DFT results

crystal  case  functional  remark  result
gas-phase reaction IrCp(cod) → Ir(cod) + Cp  cod: 1,5-cyclooctadiene  a collision-limit estimate on r2SCAN-D4//PBE0-D3(BJ)  not checked against measurements  maximum possible log10 k∞ at 200 °C, k∞ in s⁻¹ -29.1; maximum possible log10 k∞ at 300 °C, k∞ in s⁻¹ -20.4; maximum possible log10 k∞ at 400 °C, k∞ in s⁻¹ -14.3
the gas-phase reaction MnCp(CO)2(NMe3) → MnCp(CO)(NMe3) + CO  -  a collision-limit estimate on PBE0-D3(BJ)  not checked against measurements; a ground state's spin is unsure  maximum possible log10 k∞ at 200 °C, k∞ in s⁻¹ 3.2; maximum possible log10 k∞ at 300 °C, k∞ in s⁻¹ 6.1; maximum possible log10 k∞ at 400 °C, k∞ in s⁻¹ 8.1
gas-phase reaction Ta(GeH3)Cl4 → TaCl4 + GeH3  -  a collision-limit estimate on PBE0-D3(BJ)  not checked against measurements  maximum possible log10 k∞ at 200 °C, k∞ in s⁻¹ -1.4; maximum possible log10 k∞ at 300 °C, k∞ in s⁻¹ 1.9; maximum possible log10 k∞ at 400 °C, k∞ in s⁻¹ 4.2
gas-phase reaction Ge(OMe)4 → Ge(OMe)3 + OMe  -  a collision-limit estimate on ωB97M(2)//PBE0-D3(BJ)  not checked against measurements  maximum possible log10 k∞ at 200 °C, k∞ in s⁻¹ -22.9; maximum possible log10 k∞ at 300 °C, k∞ in s⁻¹ -15.5; maximum possible log10 k∞ at 400 °C, k∞ in s⁻¹ -10.3
gas-phase reaction Sb(CF3)Cl2 → SbCl2 + CF3  -  a collision-limit estimate on PBE0-D3(BJ)  not checked against measurements  maximum possible log10 k∞ at 200 °C, k∞ in s⁻¹ -3.7; maximum possible log10 k∞ at 300 °C, k∞ in s⁻¹ 0.2; maximum possible log10 k∞ at 400 °C, k∞ in s⁻¹ 3.0
the gas-phase reaction SiH3(NHEt) → SiH3 + NHEt  -  a collision-limit estimate on PBE0-D3(BJ)  not checked against measurements  maximum possible log10 k∞ at 200 °C, k∞ in s⁻¹ -23.6; maximum possible log10 k∞ at 300 °C, k∞ in s⁻¹ -16.2; maximum possible log10 k∞ at 400 °C, k∞ in s⁻¹ -11.1
gas-phase reaction GeCl3Br → GeCl3 + Br  -  a collision-limit estimate on PBE0-D3(BJ)  not checked against measurements  maximum possible log10 k∞ at 200 °C, k∞ in s⁻¹ -16.5; maximum possible log10 k∞ at 300 °C, k∞ in s⁻¹ -10.7; maximum possible log10 k∞ at 400 °C, k∞ in s⁻¹ -6.6
gas-phase reaction Ti(C5Me5)Br3 → Ti(C5Me5)Br2 + Br  -  a collision-limit estimate on PBE0-D3(BJ)  not checked against measurements; the functionals disagree widely  maximum possible log10 k∞ at 200 °C, k∞ in s⁻¹ -15.3; maximum possible log10 k∞ at 300 °C, k∞ in s⁻¹ -9.7; maximum possible log10 k∞ at 400 °C, k∞ in s⁻¹ -5.8
the gas-phase reaction [Sn(OEt)2]2 → 2 Sn(OEt)2  -  a collision-limit estimate on r2SCAN-D4//PBE0-D3(BJ)  not checked against measurements  maximum possible log10 k∞ at 200 °C, k∞ in s⁻¹ 1.6; maximum possible log10 k∞ at 300 °C, k∞ in s⁻¹ 4.8; maximum possible log10 k∞ at 400 °C, k∞ in s⁻¹ 7.0
the gas-phase reaction [Zn(SiMe3)2]2 → 2 Zn(SiMe3)2  -  a collision-limit estimate on PBE0-D3(BJ)  not checked against measurements; the dimer is a loose pair  maximum possible log10 k∞ at 200 °C, k∞ in s⁻¹ 12.4
gas-phase reaction Zr(NMe2)3(SH) → Zr(NMe2)3 + SH  -  a collision-limit estimate on CCSD(T)//PBE0-D3(BJ)  not checked against measurements  maximum possible log10 k∞ at 200 °C, k∞ in s⁻¹ -26.9; maximum possible log10 k∞ at 300 °C, k∞ in s⁻¹ -19.2; maximum possible log10 k∞ at 400 °C, k∞ in s⁻¹ -13.8
gas-phase reaction Y(nPr)3 → Y(nPr)2 + nPr  -  a collision-limit estimate on PBE0-D3(BJ)  not checked against measurements  maximum possible log10 k∞ at 200 °C, k∞ in s⁻¹ -8.3; maximum possible log10 k∞ at 300 °C, k∞ in s⁻¹ -3.2; maximum possible log10 k∞ at 400 °C, k∞ in s⁻¹ 0.3
gas-phase reaction YCp2(vinyl) → YCp2 + vinyl  -  a collision-limit estimate on r2SCAN-D4//PBE0-D3(BJ)  not checked against measurements  maximum possible log10 k∞ at 200 °C, k∞ in s⁻¹ -16.7; maximum possible log10 k∞ at 300 °C, k∞ in s⁻¹ -10.5; maximum possible log10 k∞ at 400 °C, k∞ in s⁻¹ -6.2
the gas-phase reaction CoCl → Co + Cl  -  a collision-limit estimate on PBE0-D3(BJ)  not checked against measurements  maximum possible log10 k∞ at 200 °C, k∞ in s⁻¹ -23.7; maximum possible log10 k∞ at 300 °C, k∞ in s⁻¹ -17.0; maximum possible log10 k∞ at 400 °C, k∞ in s⁻¹ -12.2
gas-phase reaction SiHCl3 → SiHCl2 + Cl  -  a collision-limit estimate on ωB97M-V//PBE0-D3(BJ)  not checked against measurements  maximum possible log10 k∞ at 200 °C, k∞ in s⁻¹ -34.0; maximum possible log10 k∞ at 300 °C, k∞ in s⁻¹ -25.0; maximum possible log10 k∞ at 400 °C, k∞ in s⁻¹ -18.7
gas-phase reaction Sn(CF3)4 → Sn(CF3)3 + CF3  -  a collision-limit estimate on CCSD(T)//PBE0-D3(BJ)  not checked against measurements  maximum possible log10 k∞ at 200 °C, k∞ in s⁻¹ -8.4; maximum possible log10 k∞ at 300 °C, k∞ in s⁻¹ -3.4; maximum possible log10 k∞ at 400 °C, k∞ in s⁻¹ 0.1